Calculated properties

| compound | functional | remark | result |
|---|---|---|---|
| isolated W_ad on Cu(111) (biaxial tension, ε = 1.5%) | transition-state theory on r2SCAN+rVV10 | not checked against measurements; only a scale, as the barrier is under 3 kT | hopping rate per path in the easiest direction at 25 °C 6.2e+11 s⁻¹; hopping rate per path in the easiest direction at 100 °C 7.2e+11 s⁻¹; hopping rate per path in the easiest direction at 250 °C 8.7e+11 s⁻¹; hopping rate per path in the easiest direction at 400 °C 9.7e+11 s⁻¹ |
| isolated Ag_ad on Au(111) (biaxial tension, ε = 3%) | transition-state theory on r2SCAN+rVV10 | not checked against measurements | hopping rate per path in the easiest direction at 25 °C 4e+10 s⁻¹; hopping rate per path in the easiest direction at 100 °C 8.7e+10 s⁻¹ |